First-principles data

* amorphous InGaZnO4, O atom (bonded to 1 In and 3 Zn; 3.96 Å from the defect) at an O vacancy holding two H (charge +2; as one H on metal and a hydroxyl; the missing O was bonded to 3 In and 1 Zn; nearest metals Zn at 1.7 Å, In at 2.2 Å, In at 2.3 Å, In at 2.5 Å and Zn at 3.0 Å): DFT-r2SCAN (remark: not checked against measurements; a learned potential made the glass; without the cell's charged background, about 0.2 eV higher per unit of positive charge; with the core hole its sign may differ) O 1s XPS binding energy shift (initial-state approximation) referenced to the mean of all O sites in the defect-free film 0.10 eV, O 1s binding energy shift in the initial-state approximation, relative to the same atom without the defect 0.02 eV
* amorphous SiO2 with 4.1×10¹⁴ OH/cm², bis(ethylcyclopentadienyl)ruthenium adsorbed on a full inhibitor layer of trimethoxy(phenyl)silane (bound by SiPh(OMe)3 + H* → SiC8H11O2* + CH4O; 2.1 per nm²), supercell area of 1.45 nm²: r2SCAN+rVV10 (remark: not checked against measurements; one patch of a glass that a learned potential made; the slab has a lower form) energy of molecular adsorption, with negative values meaning bound -0.74 eV